Simulation summary

Task: estimate the DFT (r2SCAN) result for CuAuAgPSe4 (I-4).
Answer: E_f -0.10 eV/atom

Q: What does hybrid DFT (HSE06) give for Ag2Cu3Al3 (R32)?
A: The E_f is -0.06 eV/atom.

Q: What does DFT (PBEsol) give for Cu4Cs4Te3Se (Cm)?
A: The E_f is -0.57 eV/atom.

Q: What does DFT-LDA give for the Ti-Nb-Mn compound TiNbMn4 (F-43m) (remark: doubtful)?
A: The E_f is -0.26 eV/atom.

Q: What does DFT (r2SCAN) give for CaNiPt2Al2 (Cmmm)?
A: The E_f is -0.94 eV/atom.

Task: estimate the DFT (PBEsol) result for CmCo2 (Fd-3m) (remark: not the ground state).
Answer: E_f -0.17 eV/atom

Task: estimate the MS1 result for the Ti-Mo-Co compound Ti3MoCo2 (Fmm2) (remark: doubtful: it includes the strain energy of another functional's geometry).
Answer: E_f -0.23 eV/atom

Task: estimate the r2SCAN+D3(BJ) result for SnMg2GeO6 (R3) (remark: doubtful: it includes the strain energy of another functional's geometry).
Answer: E_f -2.37 eV/atom

Q: What does PET-OMAD-S (machine-learned potential) give for Al5As2Sb3 (R3m)?
A: The E_f is -0.21 eV/atom.

Q: What does hybrid DFT (HSE06) give for FrAlS2 (C2/c)?
A: The E_f is -1.43 eV/atom.

Q: What does PET-OMat-S (machine-learned potential) give for the strontium nickel antimonide SrNi2Sb2 (P-3m1)?
A: The E_f is -0.39 eV/atom.

Task: estimate the hybrid DFT (HSE06) result for In4N3Sb (Pmm2).
Answer: E_f 0.24 eV/atom

Q: What does vdW-DF give for the Mn-Cu-Ga compound MnCuGa (P63/mmc) (remark: doubtful: it includes the strain energy of another functional's geometry)?
A: The E_f is 0.05 eV/atom.

Q: What does DFT (PBEsol) give for the palladium germanide Pd2Ge (P4/nmm)?
A: The E_f is -0.52 eV/atom.

Q: What does GAM give for Na2KPO3S (Cm) (remark: doubtful: it includes the strain energy of another functional's geometry)?
A: The E_f is -1.77 eV/atom.

Task: estimate the r2SCAN+SOC result for YCu4Zn2 (I4/mmm).
Answer: E_f -0.24 eV/atom

Q: What does DFT (PBEsol) give for MnAu2Ga (Fm-3m)?
A: The E_f is -0.08 eV/atom.

Q: What does DFT-LDA give for Rb2CsAt3 (P-3m1)?
A: The E_f is -1.55 eV/atom.

Task: estimate the optB86b-vdW result for the Y-Pd-Ag compound YPd4Ag (F-43m).
Answer: E_f -0.55 eV/atom

Task: estimate the PBEsol+D3 result for Cs2SiCl5Br (I4mm).
Answer: E_f -1.75 eV/atom

Task: estimate the MACE-MPA-0 (machine-learned potential) result for Ba4K4AsP3 (P-43m).
Answer: E_f -0.70 eV/atom

Q: What does PBEsol+D3 give for InAlCu2SeSTe2 (P1) (remark: doubtful: it includes the strain energy of another functional's geometry)?
A: The E_f is -0.39 eV/atom.

Q: What does DFT (PBEsol) give for the Y-Ru-Ga compound Y2Ru2Ga (Immm)?
A: The E_f is -0.45 eV/atom.

Q: What does MACE-MPA-0 (machine-learned potential) give for the Sc-Zr-Ru-Rh compound ScZrRuRh (P4mm)?
A: The E_f is -0.81 eV/atom.

Task: estimate the mBEEF result for Ti3MoN2 (Imm2) (remark: doubtful: it includes the strain energy of another functional's geometry).
Answer: E_f -1.09 eV/atom

Q: What does BEEF-vdW give for CaAs2S4 (R-3m)?
A: The E_f is -0.65 eV/atom.

Q: What does hybrid DFT (HSE06) give for the Ta-Ir-Cu compound TaIrCu (Cmcm)?
A: The E_f is -0.51 eV/atom.

Task: estimate the hybrid DFT (HSE06) result for the manganese zinc cobalt selenide MnZn2CoSe4 (P-42m).
Answer: E_f -0.76 eV/atom

Task: estimate the MACE-MPA-0 (machine-learned potential) result for Ag2Al2SeS3 (C2).
Answer: E_f -0.73 eV/atom

Q: What does BLYP give for the sodium lutetium niobium oxide NaLu2NbO6 (R3)?
A: The E_f is -3.28 eV/atom.

Task: estimate the hybrid DFT (HSE06) result for SnSr2Te3Se (Ama2).
Answer: E_f -1.26 eV/atom

Q: What does PET-OMat-S (machine-learned potential) give for Ga3NPAs (P3m1)?
A: The E_f is -0.17 eV/atom.